At the DFT-LDA level, CaIrGaAl intermetallic (R3m, #160) shows a computed energy gap of 0.00 eV.

At the DFT (r2SCAN) level, the (100) surface of gadolinium palladium silicide GdPd₂Si (Pnma, #62) (d_slab = 7.3 Å) shows a surface energy of 1.65 J/m².

According to vdW-DF-C09, neutral antisite arsenic on the zinc sublattice in lanthanum gold zinc arsenide LaAuZnAs₂ (P3m1, #156) (relative to the pure elements, supercell of 45 atoms) (remark: doubtful: it includes the strain energy of another functional's geometry) has an energy of formation of 1.53 eV.

According to DFT (PBEsol), the cesium rubidium nickel chloride CsRbNiCl₅ (Imm2, #44) has a total magnetic moment per atom of 0.12 μ_B/atom.

At the DFT (r2SCAN) level, Mg₃Lu₂ScN₃O₃ (C2/m, #12) shows a ΔEf of -2.42 eV per atom.

At the SCAN+rVV10 level, Si substituting for N in Sc3NO3 (P21/m) (1 in 4) shows a computed width of the largest electronic gap close to EF of 0.671 eV and a computed E_gap (HOMO-LUMO) of 0.094 eV.

According to DFT (r2SCAN), the (110) surface of lithium tantalum ruthenium silicide LiTaRuSi (F4̄3m, #216) (d_slab = 14.8 Å) has a surface energy of 2.30 J/m².

According to DFT (PBEsol), In2AlBSb4 (Cm) has a ΔEf of 0.18 eV per atom.